First-principles data

Formula  Space group  Case  Functional  Remark  Result
trigonal PtRbO6I  P312  biaxially strained by +1.6% in the (11-20) plane  DFT-PBEsol  -  lowest Γ-point phonon frequency excluding acoustic modes (imaginary reported as negative) 59.50 cm-1; orientationally averaged electronic relative permittivity ε_r,∞ 4.145; direction-averaged n(0) 2.036
rhombohedral Al2B5N6P  R3m  biaxially strained by +3% in the (0001) plane  DFT (r2SCAN)  without LO-TO splitting  ω_max(Γ) 1194 cm-1
orthorhombic Mg2AsN3  Cmc21  -  DFT (r2SCAN)  -  m_h* (harmonic average over directions) 1.316 m₀
TaTiSb  P4/nmm  -  DFT (r2SCAN)  -  ρλ product along [001] 27.08 10⁻¹⁶ Ω m²
tetragonal ZrCu4S4  I-42m  biaxially strained by -1.6% in the (110) plane  r²SCAN+D3(BJ)  -  average volume per atom 17.6 Å³/atom
Ga2AlNP2  I-4m2  -1.2% biaxial strain in the (001) plane  DFT-PBEsol  -  strain energy 2.658 meV per atom; mean in-plane stress σ_∥ (positive = tensile) -1.965 GPa
Mg2CuGaSe4  I-42m  -  DFT-PBEsol  doubtful  orientationally averaged electronic relative permittivity ε_r,∞ 7.349; direction-averaged n(0) 2.711
monoclinic TlRbI2O6  Pm  -  DFT-PBEsol  -  computed lowest direct band-gap energy E_dir 2.224 eV
Rb2HgSe  Fm-3m  -  hybrid DFT (HSE06)  -  E_form -0.81 eV atom⁻¹
rhombohedral Ti2WNbC4  R3m  -  hybrid DFT (HSE06)  -  density of states within about 0.2 eV of the Fermi energy 0.265 states/eV per atom
LaAuCdGe2  I-4m2  -  DFT-PBEsol  -  average volume per atom 21.1 Å³/atom
monoclinic GaInAlBAs4  Pm  at 1.5 GPa  vdW-DF-C09  -  average volume per atom 21.6 Å³/atom
cubic PdScMg2  F-43m  -  hybrid DFT (HSE06)  -  computed VBM–CBM gap 0.00 eV
orthorhombic Pt2CdZnMg2O8  Imm2  -  SevenNet-l3i5 (machine-learned potential)  -  bulk elastic modulus 131 GPa
orthorhombic Ti3HfZr2O2  Imm2  -  DFT-PBEsol  -  density of states within about 0.4 eV of the Fermi energy 0.586 states/eV per atom; G_VRH 86.71 GPa; Hill-averaged Young's modulus 218.1 GPa; Γ-point frequency of the computational cell's topmost phonon branch 554.4 cm-1; ΔE_mix vs. Cmmm ZrTi2O and Cmmm ZrHf2O 10.57 meV per atom; ν (Hill average) 0.258
orthorhombic Sn4SrSe5  Immm  uniaxial strain ∥ [010]: -2%  DFT-PBEsol  -  lowest Γ-point phonon frequency excluding acoustic modes (imaginary reported as negative) 39.10 cm-1
orthorhombic Pt2Ta  Immm  -  PET-MAD-S 1.6 (machine-learned potential)  -  E_form -0.79 eV atom⁻¹
rhombohedral Zn2NiSr  R3m  -  LAK  -  density of states within about 0.2 eV of the Fermi energy 0.516 states/eV per atom; average v_F 5.766 10⁵ m/s
tetragonal Ni4Ti  I4/m  -  hybrid DFT (HSE06)  -  average volume per atom 11.3 Å³/atom
Hf2SSe2Te  P3m1  +1.5% uniaxial strain along [11-20], other dimensions held  rVV10  -  lowest Γ-point phonon frequency excluding acoustic modes (imaginary reported as negative) 19.80 cm-1
tetragonal Pd6MgSc  P4/mmm  -  DFT-PBEsol  -  density of states within about 0.2 eV of the Fermi energy 0.948 states/eV per atom; G_VRH 58.52 GPa; Hill-averaged Young's modulus 156.3 GPa; second-order elastic constant C11 203.7 GPa; second-order elastic constant C12 135.5 GPa; second-order elastic constant C13 137.2 GPa
cubic HfMg6O8  Fm-3m  -  MACE-MPA-0 (machine-learned potential)  -  average volume per atom 10.8 Å³/atom
tetragonal AgLiRuSc3  I4/mmm  -  DFT (r2SCAN)  -  E_form -0.33 eV atom⁻¹
rhombohedral Zn2Zr3Y2  R3m  -  DFT (r2SCAN)  -  E_form -0.18 eV atom⁻¹
tetragonal ZnCaO2  P4/mmm  -  DFT (LDA)  -  average volume per atom 11.3 Å³/atom
tetragonal Al6Ag2FeMn3  I4mm  -  DFT-PBEsol  -  ΔE_mix vs. P4/mmm Fe2AgAl3 and P4/mmm Mn2AgAl3 9.829 meV per atom; ν (Hill average) 0.312; longitudinal wave velocity of the polycrystalline aggregate 5.815 km/s; polycrystalline transverse sound velocity 3.038 km/s; elastic Debye temperature θ_D 424.8 K
hexagonal SrHOCl  P63mc  -  WC  -  computed lowest direct band-gap energy E_dir 4.889 eV
Ba2AuSb  Fm-3m  +3% biaxial strain in the (001) plane  DFT-PBEsol  -  computed lowest direct band-gap energy E_dir 0.856 eV
orthorhombic Zn2Ru3Si  Cmmm  -  hybrid DFT (HSE06)  without LO-TO splitting  ω_max(Γ) 392 cm-1
CaLaAgGa  F-43m  -  DFT-PBEsol  -  density of states within about 0.2 eV of the Fermi energy 0.674 states/eV per atom; average v_F 4.416 10⁵ m/s; G_VRH 24.02 GPa; Hill-averaged Young's modulus 62.55 GPa; second-order elastic constant C11 72.49 GPa; second-order elastic constant C12 42.81 GPa
In6AlN7  R3m  -  GW (G₀W₀@r²SCAN)  -  computed lowest direct band-gap energy E_dir 0.420 eV
orthorhombic Ge2SiC  Pmm2  biaxially strained by +1.5% in the (001) plane  optPBE-vdW  doubtful: the k-mesh, or the interpolation on it, may be too coarse  average volume per atom 16.9 Å³/atom